Ge3 Pd2 Sc2(0 1 0) in Cmcm, orthorhombic (8.8 Å thick film) was studied in HSEsol (remark: doubtful: it includes the strain energy of another functional's geometry), where its γ_surf equals 1.14 J m-2.
Al1 Pd1 Rh1 Zr1(1 0 0) in I-4m2, tetragonal (4.1 Å thick film) was studied in PET-OMat-S (machine-learned potential), where its γ_surf equals 1.44 J m-2.